Ga2Si4O11 in P-1 / GW (G0W0@r2SCAN) / calculated min. direct gap: 6.712 eV
Na2TeO4 in I-42m / HSE06 hybrid DFT / calculated min. direct gap: 4.915 eV